{"formula": "an As dangling bond (backed by two Ga and one In) with added F near the interface of Al2O3 on In0.5Ga0.5As(110)", "case": "1.0 Å into the In0.5Ga0.5As from interface 2, the lower (110) face of In0.5Ga0.5As against Al2O3", "xc": "HSE06", "remark": "one site in one model; the site was built around H, so may be tight; a lower structure may be missing; the passivant also bonds to other atoms; not checked against measurements", "binding energy (positive if bound) relative to interstitial F 8.0 Å into the In0.5Ga0.5As (Fermi level at the VBM of In0.5Ga0.5As) [eV]": 0.70, "binding energy (positive if bound) relative to interstitial F 8.0 Å into the In0.5Ga0.5As (Fermi level at mid-gap of In0.5Ga0.5As) [eV]": 0.18}